The initial uptake of bis(acetylacetonato)dicarbonylruthenium with no inhibitor on Cu2O(100) with 5.6 bridging OH per nm² (a model of copper's native oxide) versus amorphous SiO2 with 4.1 OH per nm² (precursor at 10 Pa) was studied in transition-state theory on r²SCAN+rVV10 (no better than guessing on published processes) (remark: this method missed its lab check on sticking probabilities; first steps on ideal surfaces, not a film's selectivity; one patch of a glass that a learned potential made; the limits are for a further step that takes 1 s or no time; the slab has a lower form; this approach missed its lab check on selectivity; uptake on SiO2 is rough; uptake on oxidised Cu is rough), where its lower-bound estimate of the decadic logarithm of the uptake-rate ratio of oxidised Cu to SiO2 at 150 °C equals -3.5 and its upper end of the estimated range of log10 of the oxidized Cu to SiO2 uptake rate ratio at 150 °C equals 1.6.